rev-vdW-DF2 predicts that Al(CH3CH(CH2)CH3)2 on Al-terminated RuAl(100) has a shortest bond from adsorbate Al to surface Ru of 2.49 Å, a shortest bond from adsorbate Al to surface Al of 2.58 Å, a shortest bond from adsorbate C to surface Al of 2.37 Å, a longest Al-C bond length within the adsorbate of 2.13 Å and a longest C-C bond length within the adsorbate of 1.54 Å.

rev-vdW-DF2 gives AlCl adsorbed on Ru(0001) a shortest bond from adsorbate Al to surface Ru of 2.54 Å and a Al-Cl bond length within the adsorbate of 2.10 Å.